Compound & Symmetry & System & Functional & Result \\
\hline
Al7Sn & P4/mmm & - & PET-OMAD-S (machine-learned potential) & lowest zone-center optical phonon frequency (negative if imaginary) 77.56 cm⁻¹ \\
C2NbSb & - & isolated sheet, constrained to the SbVC2 lattice & PBEsol & theoretical smallest valence-to-conduction band gap at the same k-point 1.368 eV \\